At the DFT-HSE06 level, SnIn$_{4}$Te$_{7}$ in P$\bar{3}$m1, no. 164 (on the lattice of SnSb4Te7) shows an electronic density of states near the Fermi level (within about 0.4 eV) of 0.195 states/eV per atom.